Simulation summary

compound	symmetry	case	method	remark	anisotropic hyperfine parameter b for ¹⁰⁵Pd (A∥ = a + 2b) [MHz]
rutile TiO2	P42/mnm	Pd on Ti's site, charge +2, spin 1, about Cs symmetry, nucleus: Pd with 6 O at 1.94 to 1.97 Å, part of the defect, 1.94 Å from the atom with the most spin	HSE06 hybrid DFT	transition-metal guests' couplings missed their lab check; a lower, rearranged state exists; the orbital term is left out, and may be large	-2.96
bixbyite In2O3	Ia-3	palladium dopant on an indium site, charge 0, spin 1/2, on the In site with 6 O at a mean 2.18 Å, about Ci symmetry, nucleus: Pd with 6 O at 2.06 to 2.27 Å, part of the defect and with the most spin	PBEsol on HSE06 geometries	transition-metal guests' couplings missed their lab check; the orbital term is left out, and may be large	-32.9
wurtzite GaN	-	palladium dopant on a gallium site, charge 0, spin 3/2, about C3v symmetry, nucleus: Pd with 4 N at 2.09 Å, part of the defect and with the most spin	r²SCAN on HSE06 geometries	transition-metal guests' couplings missed their lab check; the orbital term is left out, and may be large	0.15